Simulation summary

We ran LDA on N$_{O}$ (2-fold site) in lead(II) titanate [Cmm2] (-2.4% biaxial strain in the (110) plane, 1/24 doping) and found that its calculated widest gap near the Fermi level is 1.279 eV and its calculated gap between filled and empty levels is 0.000 eV.
We ran SCAN on SiGe$_{5}$N$_{8}$ [Pm] and found that its calculated widest gap near the Fermi level is 3.005 eV and its calculated gap between filled and empty levels is 3.005 eV.